DFT results

compound, space group, functional, formation enthalpy [eV/atom]
NbCo2Si, P21/m, r²SCAN, -0.44